Q: What does r2SCAN+rVV10 with HSE06 band edges give for P-3m1 La2O2Se(0001)/R-3m KLaO2(0001)?
A: The valence offset (film less substrate) is -1.82 eV and the conduction offset (film less substrate) is -3.68 eV.

Q: What does r2SCAN+rVV10 with HSE06 band edges give for Fm-3m NaI(100)/P63/mmc Sc2O2S(0001)?
A: The valence offset (film less substrate) is 0.0889 eV and the conduction offset (film less substrate) is 1.31 eV.

Task: estimate the r2SCAN+rVV10 with HSE06 band edges result for R-3m Ba2NF(10-14)/Pm-3m BaSnO3(100).
Answer: valence offset (film less substrate) 2.36 eV and conduction offset (film less substrate) 1.62 eV

Q: What does r2SCAN+rVV10 with HSE06 band edges give for P4/nmm SmSF(001) on Fm-3m SnTe(100) (remark: 4f levels left out)?
A: The valence offset (film less substrate) is -2.59 eV and the conduction offset (film less substrate) is -0.806 eV.

Q: What does r2SCAN+rVV10 with HSE06 band edges give for Pnma LaScO3(100)/Fm-3m Mg2Ge(110)?
A: The valence offset (film less substrate) is -4.35 eV and the conduction offset (film less substrate) is 1.07 eV.

Task: estimate the r2SCAN+rVV10 with HSE06 band edges result for P-3m1 Hf2N2S(0001)/P-3m1 MgI2(0001).
Answer: valence offset (film less substrate) 0.823 eV and conduction offset (film less substrate) -1.57 eV

Q: What does r2SCAN+rVV10 with HSE06 band edges give for P63/mmc BaAgP(10-10) on Pnma GeS(100)?
A: The valence offset (film less substrate) is 1.22 eV and the conduction offset (film less substrate) is 0.263 eV.

Task: estimate the r2SCAN+rVV10 with HSE06 band edges result for Fm-3m LiF(100)/Pmna PdP2O6(210).
Answer: valence offset (film less substrate) -0.409 eV and conduction offset (film less substrate) 7.49 eV

Task: estimate the r2SCAN+rVV10 with HSE06 band edges result for I41/a NbO2(100)/P42/mnm SnO2(101).
Answer: valence offset (film less substrate) 2.54 eV and conduction offset (film less substrate) 1.21 eV

Q: What does r2SCAN+rVV10 with HSE06 band edges give for Fm-3m LiF(100) on Fm-3m CaTe(100)?
A: The valence offset (film less substrate) is -5.92 eV and the conduction offset (film less substrate) is 3.90 eV.

Task: estimate the r2SCAN+rVV10 with HSE06 band edges result for F-43m TiCoSb(110)/Fd-3m Ge(110).
Answer: valence offset (film less substrate) -0.334 eV and conduction offset (film less substrate) 0.395 eV

Q: What does r2SCAN+rVV10 with HSE06 band edges give for Pnma YF3(010)/R3m GeTe(11-20)?
A: The valence offset (film less substrate) is -6.15 eV and the conduction offset (film less substrate) is 3.46 eV.

Q: What does r2SCAN+rVV10 with HSE06 band edges give for P31c Si3N4(10-10)/Pbcn Rh2O3(100)?
A: The valence offset (film less substrate) is 0.867 eV and the conduction offset (film less substrate) is 4.45 eV.

Task: estimate the r2SCAN+rVV10 with HSE06 band edges result for P-3m1 CaCd2As2(0001)/F-43m AgI(111)B.
Answer: valence offset (film less substrate) 1.56 eV and conduction offset (film less substrate) 0.185 eV

Task: estimate the r2SCAN+rVV10 with HSE06 band edges result for Fdd2 PtF4(010) on Fd-3m Si(100), fit 2.
Answer: valence offset (film less substrate) -2.44 eV and conduction offset (film less substrate) -0.258 eV

Task: estimate the r2SCAN+rVV10 with HSE06 band edges result for I-42m Cu2ZnGeSe4(001)/F-43m ZnSe(100).
Answer: valence offset (film less substrate) 0.0562 eV and conduction offset (film less substrate) -1.49 eV